Simulation summary

1. ordered CaTe₀.₇₅Se₀.₂₅ (Pm-3m): evGW@r2SCAN calculated widest gap in the density of states around E_F 3.247 eV, calculated HOMO-LUMO energy gap ΔE_HL 3.247 eV